## a single Ti adatom on Ta(110) under 1.5% of biaxial tension
r2SCAN+rVV10 results
remark: functionals disagree on its spin
nearest-neighbour distance to Ta at the saddle point for the most facile hop: 2.61 Å
adatom height at the transition state of the easiest hop, relative to the clean surface's outermost atom: 2.06 Å
net atomic charge from Bader analysis at the saddle of the easiest hop: 0.53 e
adatom spin moment magnitude (Hirshfeld) at the lowest-barrier hopping saddle point: 1.72 μB